We ran r2SCAN on PaSc$_{3}$ (space group P$\bar{6}$m2, #187) and found that its minimum anti-site pair energy is 0.81 eV.

When the (101) surface of Ga24HfGe5O48 (space group P2/m) is calculated with r2SCAN, the surface energy is 0.9 J/m².

When the (01$\bar{1}$2) face of Y$_{2}$Zn$_{16}$In (space group R3m, #160) is calculated with r2SCAN, the surface energy is 1.2 J/m².

When brucite-type manganese(II) hydroxide is calculated with r2SCAN, the rigidity modulus is 29 GPa and the Young's modulus (Y) is 73 GPa.

When Ti$_{8}$TaV$_{15}$O$_{56}$ (space group R3, #146) is calculated with r2SCAN, the enthalpy of formation is -2.8 eV/atom.

When the (2 1 1) face of pyrochlore Lu$_{2}$Mn$_{2}$O$_{7}$ is calculated with r2SCAN, the adsorption energy of atomic hydrogen on a surface anion is -2.45 eV.

When triclinic CaSi$_{2}$O$_{5}$ is calculated with HSE06, the calculated smallest direct band-gap energy E$_{g}$,dir is 7.18 eV.

We ran a fit to the RPA's screening (on r²SCAN's bands) on ScInS3 (space group Cmc21) and found that its screening wavenumber is 1.25 Å⁻¹.